{"compound": "hexagonal W2Nb3Si3C", "space_group": "P63/mcm, No. 193", "system": "(10-10) face, sites: 2", "method": "the study of adsorption in the RPA (on RPBE's orbitals and structures)", "RPA energy of atop CO relative to its most stable non-atop site [eV]": -0.37}
{"compound": "Mg2TaIr2", "space_group": "I4/mmm", "system": "(001) surface, sites: 2", "method": "the study of adsorption in the RPA (on RPBE's orbitals and structures)", "RPA energy of atop CO relative to its most stable non-atop site [eV]": -0.27}